DFT results

DyAu2Si2 in I4/mmm
functional: r²SCAN
average Bader charge of Dy: 1.69 e
average Bader charge of Au: -0.95 e
average Bader charge of Si: 0.10 e

hexagonal Hf3Al in P63/mmc
functional: r²SCAN
average Bader charge of Hf: 0.28 e
average Bader charge of Al: -0.83 e

hexagonal FrGaGe in P-6m2
functional: r²SCAN
average Bader charge of Fr: 0.69 e
average Bader charge of Ga: 0.07 e
average Bader charge of Ge: -0.76 e

monoclinic Ca2Au3Al in Cm
functional: r²SCAN
average Bader charge of Ca: 1.43 e
average Bader charge of Au: -1.43 e
average Bader charge of Al: 1.43 e

hexagonal HfTiSbP in P63mc
functional: r²SCAN
average Bader charge of Hf: 1.63 e
average Bader charge of Ti: 1.40 e
average Bader charge of Sb: -1.17 e
average Bader charge of P: -1.86 e

tetragonal Nb5Mn4Fe in P4/mmm
functional: r²SCAN
average Bader charge of Nb: 0.74 e
average Bader charge of Mn: -0.73 e
average Bader charge of Fe: -0.77 e

Rb2Tl2PbCl6 in C2/m
functional: r2SCAN+rVV10
average Bader charge of Rb: 0.86 e
average Bader charge of Tl: 0.74 e
average Bader charge of Pb: 1.31 e
average Bader charge of Cl: -0.75 e

monoclinic Nd4Rh4Ge3 in C2/c
functional: r²SCAN
average Bader charge of Nd: 1.46 e
average Bader charge of Rh: -1.07 e
average Bader charge of Ge: -0.52 e

monoclinic Sc2TiP3 in C2/m
functional: r²SCAN
average Bader charge of Sc: 1.67 e
average Bader charge of Ti: 1.61 e
average Bader charge of P: -1.65 e

triclinic C15H11ClLiN3O4 in P-1
functional: r2SCAN+rVV10
average Bader charge of Li: 0.91 e
average Bader charge of C: 0.21 e
average Bader charge of O: -1.07 e
average Bader charge of N: -1.32 e
average Bader charge of H: 0.08 e
average Bader charge of Cl: 3.34 e

trigonal AcSnSbO6 in P-31c
functional: r²SCAN
average Bader charge of Ac: 2.43 e
average Bader charge of Sn: 2.56 e
average Bader charge of Sb: 3.05 e
average Bader charge of O: -1.34 e

orthorhombic ScPd8Al2 in Immm
functional: r²SCAN
average Bader charge of Sc: 1.65 e
average Bader charge of Pd: -0.68 e
average Bader charge of Al: 1.89 e

Sr4N2HI in R-3m
functional: r²SCAN
average Bader charge of Sr: 1.41 e
average Bader charge of N: -2.01 e
average Bader charge of H: -0.81 e
average Bader charge of I: -0.82 e

rhombohedral YAu4Sn2 in R-3m
functional: r²SCAN
average Bader charge of Y: 1.82 e
average Bader charge of Au: -0.75 e
average Bader charge of Sn: 0.60 e

tetragonal ScIn2Al in P4/mmm
functional: r²SCAN
average Bader charge of Sc: 1.35 e
average Bader charge of In: -0.60 e
average Bader charge of Al: -0.14 e

orthorhombic Sc5Si2Sb2 in Cmce
functional: r²SCAN
average Bader charge of Sc: 1.49 e
average Bader charge of Si: -2.00 e
average Bader charge of Sb: -1.72 e

LaRhZn2 in Pmmn
functional: r²SCAN
average Bader charge of La: 1.32 e
average Bader charge of Rh: -1.22 e
average Bader charge of Zn: -0.05 e

ZnInSb in Pnma
functional: r2SCAN+rVV10
average Bader charge of Zn: 0.22 e
average Bader charge of In: 0.37 e
average Bader charge of Sb: -0.59 e

monoclinic La3Pd2Al4 in C2/m
functional: r²SCAN
average Bader charge of La: 1.38 e
average Bader charge of Pd: -1.75 e
average Bader charge of Al: -0.16 e

Ac2HgO2S2 in P-3m1
functional: r2SCAN+rVV10
average Bader charge of Hg: 0.51 e
average Bader charge of Ac: 2.19 e
average Bader charge of O: -1.45 e
average Bader charge of S: -0.99 e

tetragonal V4Ni5 in I4/mmm
functional: r²SCAN
average Bader charge of V: 0.70 e
average Bader charge of Ni: -0.56 e

monoclinic Sc2W2C3 in C2/m
functional: r²SCAN
average Bader charge of Sc: 1.67 e
average Bader charge of W: 1.03 e
average Bader charge of C: -1.80 e

BaAs2Te4 in Fdd2
functional: r2SCAN+rVV10
average Bader charge of Ba: 1.42 e
average Bader charge of As: -0.02 e
average Bader charge of Te: -0.35 e

tetragonal Y2RhPt3Al4 in P-4m2
functional: r²SCAN
average Bader charge of Y: 1.83 e
average Bader charge of Rh: -1.72 e
average Bader charge of Pt: -3.14 e
average Bader charge of Al: 1.87 e

YZnAlGe2 in P3m1
functional: r²SCAN
average Bader charge of Y: 1.72 e
average Bader charge of Zn: 0.23 e
average Bader charge of Al: 1.79 e
average Bader charge of Ge: -1.87 e

rhombohedral Pd3PtAg3 in R-3
functional: r²SCAN
average Bader charge of Pd: -0.04 e
average Bader charge of Pt: -0.33 e
average Bader charge of Ag: 0.15 e

BaGdAgSe2S in Cmcm
functional: r2SCAN+rVV10
average Bader charge of Ag: 0.18 e
average Bader charge of Ba: 1.47 e
average Bader charge of Gd: 1.87 e
average Bader charge of Se: -1.17 e
average Bader charge of S: -1.18 e

triclinic C12H13ClO4 in P-1
functional: r2SCAN+rVV10
average Bader charge of C: 0.34 e
average Bader charge of H: 0.07 e
average Bader charge of O: -1.17 e
average Bader charge of Cl: -0.28 e

hexagonal CmNi2Pt3 in P6/mmm
functional: r²SCAN
average Bader charge of Cm: 1.67 e
average Bader charge of Ni: 0.11 e
average Bader charge of Pt: -0.63 e

Cs3NaSn4 in Cmcm
functional: r²SCAN
average Bader charge of Cs: 0.71 e
average Bader charge of Na: 0.79 e
average Bader charge of Sn: -0.73 e

monoclinic C8H8OS in P21/c
functional: r2SCAN+rVV10
average Bader charge of C: 0.05 e
average Bader charge of H: 0.08 e
average Bader charge of O: -1.21 e
average Bader charge of S: 0.18 e

tetragonal YbZn11 in I41/amd
functional: r²SCAN
average Bader charge of Yb: 1.41 e
average Bader charge of Zn: -0.13 e